{"compound": "In-doped Σ3 (112)[1-10] symmetric tilt grain boundary of fcc Rh", "system": "A = 0.71 nm² per solute", "method": "RPBE", "remark": "the same calculation in r2SCAN missed its lab check", "segregation energy at the preferred site with respect to the substitutional position in bulk Rh (negative = exothermic) [eV]": -0.37}
{"compound": "amorphous phase of In-Ga-Zn-O with 2:3:1 cation stoichiometry", "system": "O atom (bonded to 1 In, 1 Ga and 1 Zn; 3.12 Å from the defect) at an O vacancy (charge +2; the missing O was bonded to 1 In, 1 Ga and 1 Zn; nearest metals Zn at 2.3 Å, In at 2.4 Å, Ga at 2.6 Å, In at 3.0 Å and In at 3.2 Å)", "method": "LAK on r2SCAN geometries", "remark": "such values missed their lab check; a learned potential made the glass; includes a lasting rearrangement of the glass", "¹⁷O QCC (C_Q) [MHz]": 3.15}
{"compound": "gaseous SeO2(OH)2", "system": "name: dihydroxodioxoselenium", "method": "binary-encounter-Bethe (BEB) theory on Hartree-Fock orbitals with an ωB97M-V threshold", "remark": "this method missed its lab check", "maximum total electron-impact ionization cross section [Å²]": 8.33}
{"compound": "amorphous SiO2 with a monoclinic HfO2(001) overlayer", "system": "Hf atom (bonded to 6 O at 2.00 to 2.18 Å; 2.3 Å from the defect's centre; 1.1 Å into the monoclinic HfO2 from the interface) at an O vacancy (charge +2; 0.6 Å into the amorphous SiO2 from the interface) in a stack", "method": "PBEsol ΔSCF on HSE06 geometries", "remark": "atoms' shifts narrowly missed their lab check; one small model of the interface; atoms move off their sites; the frozen core made Hf's shifts 21% too large in test molecules", "ΔEB(Hf 4f) relative to the same atom in the defect-free system [eV]": 0.71, "Hf 4f chemical shift due to initial-state effects, relative to the same atom in the defect-free system [eV]": 0.75, "ΔEB^final(Hf 4f), screening term only, vs. the same atom without the defect [eV]": -0.04}
{"compound": "gas-phase protolysis MoHCp(CO)3 + N2H4 → MoH(NH2NH)(CO)3 + CpH", "method": "transition-state theory with Eckart tunneling on PBE0-D3(BJ)//ωB97X-D3(BJ)", "remark": "the same calculation in ωB97M-V missed its lab check on rates", "common logarithm of the high-pressure limiting rate coefficient in cm³ molecule⁻¹ s⁻¹ at 100 °C": -31.5, "common logarithm of the high-pressure limiting rate coefficient in cm³ molecule⁻¹ s⁻¹ at 200 °C": -28.0, "common logarithm of the high-pressure limiting rate coefficient in cm³ molecule⁻¹ s⁻¹ at 300 °C": -25.7, "common logarithm of the high-pressure limiting rate coefficient in cm³ molecule⁻¹ s⁻¹ at 400 °C": -24.0}
{"compound": "a-In-Ga-O (cation ratio In:Ga = 2:1)", "system": "Ga atom (neighbours O at 1.82, 1.87, 1.94 and 1.99 Å; nearest metal Ga at 2.91 Å; 2.08 Å from the defect) at an O vacancy with one H 2.7 Å away (charge 0; as H on metal; the missing O was bonded to 2 In and 2 Ga; the metals nearest to the vacant site are In at 1.9 Å, Ga at 2.1 Å, In at 2.2 Å, Ga at 2.5 Å and Ga at 3.6 Å)", "method": "LAK on r2SCAN geometries", "remark": "a learned potential made the glass; this form is never the stable one in HSE06", "s-channel spin population in the atom's projector augmented-wave sphere [electrons]": 0.031, "l = 1 projected spin population in the atom's PAW augmentation sphere [electrons]": 0.044, "d-projected spin population within the atomic PAW sphere [electrons]": 0.011}
{"compound": "Co cluster of 3 atoms on β-Si3N4(10-10) carrying 4.5 NH2/nm² and 4.5 NH/nm²", "system": "lowest-energy structure found, unreacted with the surface", "method": "DFT-PBEsol", "remark": "the same calculation in r2SCAN+rVV10 missed its lab check; may include a change of the surface itself; an atom lies within the surface; the flat form isn't level", "cluster binding energy per atom vs. separated adatoms on the surface (positive = bound) [eV]": 1.92, "energy to remove one atom from the cluster as an isolated adatom [eV]": 3.16, "formation energy per atom with respect to bulk metal [eV]": 2.62, "cluster binding energy per atom with respect to atoms in vacuum (> 0 if bound) [eV]": 3.20}
{"compound": "C1 N4 Si2", "space_group": "No. 41", "system": "C-site La", "method": "DFT-r2SCAN", "number of unpaired electrons per defect of charge +3": 0.0, "number of unpaired electrons per defect of charge +2": 1, "number of unpaired electrons per defect of charge +1": 0.0, "number of unpaired electrons per defect of charge 0": 1, "number of unpaired electrons per defect of charge -1": 0.0, "number of unpaired electrons per defect of charge -2": 1}
{"compound": "gaseous BBr2SiHBrCl", "method": "ωB97X-D3(BJ)", "net dipole moment [D]": 1.11}
{"compound": "Al1 N1", "system": "defect pair of Al-site Zr and a N interstitial, charge -1, spin 1/2, about C1 symmetry, nucleus: Zr with 5 N at 2.04 to 2.13 Å, part of the defect, 2.04 Å from the atom with the most spin", "method": "DFT-HSE06", "remark": "this charge is never the stable one", "⁹¹Zr nuclear quadrupole coupling constant (NQCC) [MHz]": -48.3, "η_EFG": 0.34, "N↑ − N↓ in the atom's Voronoi cell [electrons]": -0.009, "net s-electron spin within the atom's projector augmented-wave sphere [electrons]": -0.003, "d-orbital spin population in the atom's PAW sphere [electrons]": -0.004, "f-orbital spin population in the atom's PAW sphere [electrons]": 0.001}
{"compound": "the gas-phase protolysis TiBr2I2 + HI → TiBrI3 + HBr", "method": "PW6B95-D3(BJ)//ωB97X-D3(BJ)", "remark": "the same calculation in ωB97M-V missed its lab check on activation energies", "ΔH‡(298 K) relative to separated reactants on the singlet surface [kJ/mol]": 51.8}
{"compound": "single Co impurity atom in a bond-switched amorphous SiO2 network at ordinary density", "system": "q = -1, ensemble mean over amorphous models, lowest-energy site in each", "method": "DFT-r2SCAN", "remark": "the glass is a bond-switching model", "atoms-in-molecules (AIM) charge on Co [e]": 0.32, "net spin magnetization [μ_B]": 2}
{"compound": "titanium–oxygen bond rupture by H2O2 in water, with the oxygen–oxygen bond preserved, for the Ti(OSiH3)2(OH)–OSiH3 cluster representing titanium silicate", "system": "3 extra explicit H2O, [etchant] = 1 M, incoming ligand coordinates to the metal first", "method": "r2SCAN-D4/SMD//B3LYP-D4", "remark": "this method missed its lab check; in ωB97M-V/SMD it lies below a neighboring minimum, so is no barrier from that side; includes the metal's uptake of water; the metal may hold too few waters; forms with a further bridge, which can be much lower, were left out", "ΔG(TS4) vs. separated reactants (H transfer, 25 °C) [kJ/mol]": -11.8}
{"compound": "interstitial H in amorphous In2O3 (in cells of 150 atoms)", "system": "150-atom supercell, sample 3", "method": "r2SCAN + transition-state theory", "remark": "a learned potential made the glass; the activation energy is too high, to judge by measurements on In-Ga-Zn oxides", "Arrhenius Ea of defect diffusivity D, charge +1, 100–400 °C [eV]": 1.13, "log10 of the Arrhenius prefactor of the diffusivity in cm²/s for charge +1 between 100 and 400 °C": -2.7}
{"compound": "perovskite-phase CaTiO3 with Pb occupying 6 of the Ca sites in 8 formula units", "system": "Pmm2 (No. 25), one unstressed SQS cell, pseudocubic setting with a ≤ b ≤ c", "method": "r2SCAN+rVV10", "remark": "not checked against measurements; functionals give different forms of the perovskite cell", "lattice parameter a [Å]": 3.833, "length of lattice vector b [Å]": 3.833, "cell parameter along the c axis [Å]": 4.266, "V per formula unit [Å^3]": 62.68, "⟨B–X–B⟩ angle (B = octahedral cation, X = bridging anion) [degrees]": 161.2}
{"compound": "a-InGaZnO4 functionalized with OH at 6.9 groups/nm²", "system": "Cl atom (in Cl2Zr; bonded to Zr, and to Ga of the surface) of the adsorbed product of the step O-H* + O-ZrCl3* → (O)2ZrCl2* + HCl (earlier: ZrCl4 binds at O-H and loses Cl as HCl), surface concentration Γ = 0.86 nm⁻²", "method": "r2SCAN on r2SCAN+rVV10 geometries", "remark": "one small patch, and a learned potential made the glass; the surface is metastable, as it has a lower form; the product may have lower forms", "ground-state QTAIM charge of Cl [e]": -0.71, "Cl Bader charge (core-hole state, incl. hole charge) [e]": 0.02, "number of electrons gained by the adsorbate on core-hole formation from Bader analysis, which overestimates the charge transfer": 0.26}
{"compound": "Al2Se2Te monolayer, α-In2Se3 structure, selenium-aluminum-tellurium-aluminum-selenium from the bottom", "system": "in a form that is polar, but stacked as AbBaC, on the polar form's lattice", "method": "DFT-PBEsol", "remark": "not checked against measurements; the gap closes away from the polar form, so it's sensitive to the k-mesh", "energy relative to the polar phase [meV per 5-atom cell]": -11.55}
{"compound": "dimerized silicon (100)-(2×1) with one Si–H bond per dimer atom", "system": "reaction Si-H* + B(OEt)3 → Si-B(OEt)2* + EtOH (ligand exchange on a hydrogen-ended surface), slab area 1.18 nm² per cell", "method": "transition-state theory on r2SCAN+rVV10", "remark": "not checked against measurements", "log10 k for the surface reaction of the adsorbed reactant (k in s⁻¹, 100 °C)": -13.5, "log10 k for the surface reaction of the adsorbed reactant (k in s⁻¹, 200 °C)": -7.9, "log10 k for the surface reaction of the adsorbed reactant (k in s⁻¹, 300 °C)": -4.2, "log10 k for the surface reaction of the adsorbed reactant (k in s⁻¹, 400 °C)": -1.7}
{"compound": "m-HfO2", "system": "defect pair of Hf-site Sn and Hf-site Ta, charge-state-specific ground-state geometry", "method": "DFT-r2SCAN", "remark": "its two charges lie on unlike sites or axes; not checked against measurements", "transition level (1+/1-) above Ev [eV]": 3.56, "dε(+1/-1)/dP, referenced to the VBM [meV/GPa]": 45, "shift per unit pressure of the (+1/-1) trap depth measured from the conduction band edge, EC − ET [meV/GPa]": -40}
{"compound": "tetragonal perovskite BaTiO3", "system": "Ti-site vanadium", "method": "DFT-r2SCAN", "remark": "the perfect host is probably unstable at 0 K", "shortest V–O separation, defect charge +1 [Å]": 1.74, "V displacement from the ideal lattice site, charge state +1 [Å]": 0.06, "shortest V–O separation, defect charge 0 [Å]": 1.74, "V displacement from the ideal lattice site, charge state 0 [Å]": 0.01, "shortest V–O separation, defect charge -1 [Å]": 1.94, "V displacement from the ideal lattice site, charge state -1 [Å]": 0.06}
{"compound": "amorphous In-Ga-Zn oxide (In:Ga:Zn = 1:3:2)", "system": "O atom (neighbours Ga at 1.84 Å (which has 4 O), Ga at 1.88 Å (4 O), Ga at 1.98 Å (5 O), In at 2.53 Å (6 O); 2.4 Å from the defect) at an O vacancy (charge +2; the missing O was bonded to 1 In, 2 Ga and 1 Zn; nearest metals In at 2.1 Å, Zn at 2.3 Å, Ga at 2.4 Å, Ga at 2.4 Å and In at 2.8 Å), 1 eV broadening, energy scale calibrated to ZnO's measured peak", "method": "LAK with a full core hole on r2SCAN geometries", "remark": "such values missed their lab check; a learned potential made the glass", "photon energy at which the O K-edge absorption cross section first reaches 0.25 Mb [eV]": 533.11, "center of gravity of the O K-edge absorption from 528 to 548 eV [eV]": 538.99, "location of the 1st of 3 maxima in the O K-edge absorption cross-section [eV]": 535.0, "energy of the 2nd of 3 peaks in the O K-edge XANES [eV]": 538.1, "position of the 3rd of 3 oxygen K-edge X-ray absorption peaks [eV]": 542.7}
{"compound": "Nb", "space_group": "No. 229", "system": "interstitial boron atom at the 1/2⟨111⟩ edge dislocation, 1/2⟨111⟩(110) slip system, dislocation line along ⟨112⟩, one defect every 8.0 Å along the dislocation", "method": "RPBE on PBEsol geometries", "remark": "the same calculation in r2SCAN missed its lab check in other metals", "Eb to the dislocation, positive if attractive [eV]": 0.82}
{"compound": "a Ge vacancy near the interface of HfO2 on Ge(001)", "system": "0.5 Å into the Ge from interface 1, the upper (001) face of Ge against HfO2, at a site bonded to 2 Ge + 2 O", "method": "DFT-HSE06", "remark": "one site in one model; this method missed its lab check", "isotropic 73Ge hyperfine splitting constant of the atom bearing the most spin density, in the -1 charge state [MHz]": -343.0}
{"compound": "gas-phase dissociative electron attachment e⁻ + TaCl3(OiPr)2 → TaCl2(OiPr)2 + Cl⁻", "method": "r2SCAN-D4//ωB97X-D3(BJ)", "remark": "not checked against measurements", "thermochemical threshold at 0 K [eV]": 0.75}
{"compound": "an extra S atom in amorphous Ta4N5", "system": "mean over cells, no tunneling", "method": "PBEsol + harmonic transition-state theory on rescaled r2SCAN geometries and vibrations", "remark": "not checked against measurements; a most stable site has a host atom moved to another place, and a lower one may have been missed; a site's energy may be too low, if the glass itself settled; mostly host atoms move at a saddle, so the prefactor is poor; leaves out a cell with no converged saddle; for H in metallic glasses such barriers are mostly above the measured ones; a learned potential made the glass; may be off by several orders of magnitude", "log₁₀ D (D in m²/s) at 25 °C": -73.7, "log₁₀ D (D in m²/s) at 100 °C": -60.2, "log₁₀ D (D in m²/s) at 400 °C": -36.4}
{"compound": "single Ti atom adsorbed at an A-type, square-microfaceted step of Pt(111)", "method": "transition-state theory on PBEsol", "remark": "the same calculation in r2SCAN+rVV10 missed its lab check on barriers", "jump rate per path parallel to the step at its foot, 25 °C [s⁻¹]": 0.0087, "jump rate per path parallel to the step at its foot, 100 °C [s⁻¹]": 8.3, "jump rate per path parallel to the step at its foot, 250 °C [s⁻¹]": 21000, "jump rate per path parallel to the step at its foot, 400 °C [s⁻¹]": 1.6e+06}
{"compound": "pristine In0.5Ga0.5As(110)", "system": "surface In atom (bonded to 3 As, and to Br of the adsorbate; 0.3 Å below the adsorbate-free surface's top heavy atom) beside reacted HBr (split into Br (on In) and H (on As)), surface concentration Γ = 0.69 nm⁻²", "method": "HSE06 ΔSCF on r2SCAN+rVV10 geometries", "remark": "its lab check passed, but had no case like this; the alloy is an ordered stand-in; other products may be lower", "In 3d5/2 CLS relative to the substrate component [eV]": -0.17}
{"compound": "cubic Y2O3", "space_group": "Ia-3", "system": "Nb on Y's site, on the 8a site with 6 O neighbours at a mean 2.28 Å", "method": "DD-RSH-CAM", "remark": "this charge state isn't settled", "shortest Nb–O separation, defect charge -3 [Å]": 2.27, "Nb displacement from the ideal lattice site, charge state -3 [Å]": 0.22}
{"compound": "CH3C adsorbed on the (010) surface of NiSi with mixed Ni/Si termination (lattice parameters b < a < c)", "method": "rev-vdW-DF2", "remark": "this method missed its lab check", "ΔE_form (ref. CH4(g) and H2(g)) [eV]": 1.44}
{"compound": "F-terminated amorphous Al2O3 (7.2 F nm⁻²)", "system": "intact adsorbed CF2, surface concentration Γ = 0.90 nm⁻²", "method": "r2SCAN on r2SCAN+rVV10 geometries", "remark": "one small patch, and a learned potential made the glass; the surface is metastable, as it has a lower form; at best metastable, as a reacted form is lower", "vacuum level with the adsorbate relative to that of the adsorbate-free surface [eV]": -0.63}
{"compound": "free-standing Hf0.5Zr0.5O2 slab (parent phase: antipolar orthorhombic Pbca, orientation: (100), cation layers: 6)", "system": "indices in the a, b, c = 10.0, 5.2, 5.1 Å setting, Hf/Zr alternating plane by plane, after adsorption of 1 HF per side per 27 Å² cell", "method": "LDA on r2SCAN+rVV10 geometries", "remark": "not checked against measurements; the bare film is only metastable", "energy of adsorption on the initially bare film, per HF (negative when energetically favoured) [eV]": -2.551}
{"compound": "protolytic elimination of CH4 from BF2CH3 + HF to form BF3 in the gas phase", "method": "PW6B95-D3(BJ)//ωB97X-D3(BJ)", "ΔH_rxn at 298 K [kJ/mol]": -128.8}